Compound, Space group, Method, Result
PdAu4Al intermetallic, "Amm2, No. 38", r²SCAN, stiffness matrix element C11 184 GPa; stiffness matrix element C12 145 GPa; stiffness matrix element C13 136 GPa; stiffness matrix element C22 168 GPa; stiffness matrix element C23 156 GPa; stiffness matrix element C33 176 GPa
AgTeS2O8, C2/m, r²SCAN+rVV10, stiffness matrix element C11 39.3 GPa; stiffness matrix element C12 16.1 GPa; stiffness matrix element C13 19.0 GPa; stiffness matrix element C22 124 GPa; stiffness matrix element C23 48.7 GPa; stiffness matrix element C33 57.1 GPa
C2H7CeO8S, "P-1, No. 2", r²SCAN+rVV10, stiffness matrix element C11 107 GPa; stiffness matrix element C12 22.4 GPa; stiffness matrix element C13 39.8 GPa; stiffness matrix element C22 95.1 GPa; stiffness matrix element C23 26.2 GPa; stiffness matrix element C33 60.0 GPa
Sc4ZrCo5 intermetallic, "P4/mmm, No. 123", r²SCAN, stiffness matrix element C11 210 GPa; stiffness matrix element C12 58.6 GPa; stiffness matrix element C13 56.1 GPa; stiffness matrix element C33 203 GPa; stiffness matrix element C44 62.2 GPa; stiffness matrix element C66 63.4 GPa
AuAs2, C2/c, r²SCAN, stiffness matrix element C11 66.5 GPa; stiffness matrix element C12 63.9 GPa; stiffness matrix element C13 61.9 GPa; stiffness matrix element C22 161 GPa; stiffness matrix element C23 84.9 GPa; stiffness matrix element C33 99.7 GPa
silver nickel palladium oxide (Ag2NiPdO4), "P2/m, No. 10", r²SCAN+U, stiffness matrix element C44 12.8 GPa; stiffness matrix element C55 13.1 GPa; stiffness matrix element C66 58.0 GPa; stiffness matrix element C15 0.0 GPa; stiffness matrix element C25 -2.3 GPa; stiffness matrix element C35 -3.8 GPa
La4SbTe3, Cmmm, r²SCAN+rVV10, stiffness matrix element C11 96.5 GPa; stiffness matrix element C12 13.6 GPa; stiffness matrix element C13 67.4 GPa; stiffness matrix element C22 152 GPa; stiffness matrix element C23 14.1 GPa; stiffness matrix element C33 97.8 GPa
Ca2V(PO4)(P2O7), "P2_1/c, No. 14", r²SCAN+U, stiffness matrix element C44 41.1 GPa; stiffness matrix element C55 48.3 GPa; stiffness matrix element C66 39.3 GPa; stiffness matrix element C15 0.0 GPa; stiffness matrix element C25 -4.9 GPa; stiffness matrix element C35 19.4 GPa
lanthanum yttrium gold silicide (LaYAu2Si2), "P-3m1, No. 164", r²SCAN, stiffness matrix element C11 203 GPa; stiffness matrix element C12 74.4 GPa; stiffness matrix element C13 68.8 GPa; stiffness matrix element C33 114 GPa; stiffness matrix element C44 49.4 GPa; stiffness matrix element C14 6.8 GPa
yttrium iridium oxide (Y3IrO6), "R-3, No. 148", r²SCAN, stiffness matrix element C11 286 GPa; stiffness matrix element C12 141 GPa; stiffness matrix element C13 127 GPa; stiffness matrix element C33 85.8 GPa; stiffness matrix element C44 62.1 GPa; stiffness matrix element C14 0.9 GPa
CaLa3Ir, P-1, r²SCAN, stiffness matrix element C11 32.7 GPa; stiffness matrix element C12 11.0 GPa; stiffness matrix element C13 12.3 GPa; stiffness matrix element C22 44.4 GPa; stiffness matrix element C23 12.5 GPa; stiffness matrix element C33 37.7 GPa
Cs2H2SiP4O14, "P-1, No. 2", r²SCAN, stiffness matrix element C45 -0.1 GPa; stiffness matrix element C46 -1.8 GPa; stiffness matrix element C56 -2.8 GPa
V2Co3Pt3 intermetallic, "Pmmm, No. 47", r²SCAN, stiffness matrix element C44 174 GPa; stiffness matrix element C55 152 GPa; stiffness matrix element C66 154 GPa
sodium iron niobium selenide (NaFeNbSe3), "P2_1/m, No. 11", r²SCAN, stiffness matrix element C11 45.8 GPa; stiffness matrix element C12 19.2 GPa; stiffness matrix element C13 35.8 GPa; stiffness matrix element C22 110 GPa; stiffness matrix element C23 30.2 GPa; stiffness matrix element C33 89.4 GPa
Cu(NO3)2, Pmn21, r²SCAN, stiffness matrix element C11 67.2 GPa; stiffness matrix element C12 10.6 GPa; stiffness matrix element C13 -6.1 GPa; stiffness matrix element C22 30.9 GPa; stiffness matrix element C23 11.6 GPa; stiffness matrix element C33 28.5 GPa
Ti8CoPd3 intermetallic, "P4/mmm, No. 123", r²SCAN, stiffness matrix element C11 243 GPa; stiffness matrix element C12 86.5 GPa; stiffness matrix element C13 126 GPa; stiffness matrix element C33 179 GPa; stiffness matrix element C44 87.4 GPa; stiffness matrix element C66 69.2 GPa
Ge2S5, P-1, r²SCAN+rVV10, stiffness matrix element C24 2.7 GPa; stiffness matrix element C25 2.4 GPa; stiffness matrix element C26 2.2 GPa; stiffness matrix element C34 -1.1 GPa; stiffness matrix element C35 1.5 GPa; stiffness matrix element C36 -1.2 GPa
Zr4PdPt3 intermetallic, "Pm, No. 6", r²SCAN, stiffness matrix element C11 229 GPa; stiffness matrix element C12 160 GPa; stiffness matrix element C13 141 GPa; stiffness matrix element C22 242 GPa; stiffness matrix element C23 142 GPa; stiffness matrix element C33 187 GPa
La2NiPdCu intermetallic, "P2_1/m, No. 11", r²SCAN, stiffness matrix element C44 26.6 GPa; stiffness matrix element C55 15.8 GPa; stiffness matrix element C66 12.6 GPa; stiffness matrix element C15 4.7 GPa; stiffness matrix element C25 -1.0 GPa; stiffness matrix element C35 11.6 GPa
yttrium magnesium vanadium oxide (Y4MgV3O12), "P-1, No. 2", r²SCAN+U, stiffness matrix element C11 299 GPa; stiffness matrix element C12 142 GPa; stiffness matrix element C13 113 GPa; stiffness matrix element C22 317 GPa; stiffness matrix element C23 135 GPa; stiffness matrix element C33 279 GPa
magnesium manganese nitride (Mg2MnN2), "C2/m, No. 12", r²SCAN, stiffness matrix element C46 6.1 GPa
Yb5Cu2Cd intermetallic, "I4/mcm, No. 140", r²SCAN, stiffness matrix element C11 59.4 GPa; stiffness matrix element C12 32.7 GPa; stiffness matrix element C13 28.8 GPa; stiffness matrix element C33 50.6 GPa; stiffness matrix element C44 22.7 GPa; stiffness matrix element C66 21.0 GPa
AuSbSe3, "C2/m, No. 12", r²SCAN+rVV10, stiffness matrix element C46 -7.8 GPa
La2ScAu3Ga4 intermetallic, "P-4m2, No. 115", r²SCAN, stiffness matrix element C11 132 GPa; stiffness matrix element C12 64.9 GPa; stiffness matrix element C13 76.6 GPa; stiffness matrix element C33 127 GPa; stiffness matrix element C44 43.4 GPa; stiffness matrix element C66 35.7 GPa